Calculations on the (10-11) surface of LaAl2Ge2 [P-3m1] with GGA-PBE yield a surface energy σ of 0.63 J/m2. Calculations on ZrMo2O8 [P-3m1] with r²SCAN yield a ρ of 3.71 g/cc, an E_hull (compound itself excluded from the hull) of 6 meV/atom and an E_coh of 6.14 eV per atom. Measurements on ZrMo2O8 (phase not stated) find a density of 3.9 g/cm³. With PBE plus HSE06's difference at one k-point, with HSE06 band edges, we obtain for the Te–Al pair in 4-µm-thick silicon with a doping concentration of 5×10¹⁴ cm⁻³ a first trap energy level (E_T − E_V) of 0.984 eV and a depth of the last defect level below the CBM of 0.171 eV. Calculations on V2O3(SeO4)2 [C2/c, monoclinic] with an optimally tuned hybrid (PBE-based) yield a tuned percentage of short-range HF exchange of 29.1 % and a spread Ω of the Wannier function used in the optimal tuning of 1.54 Å².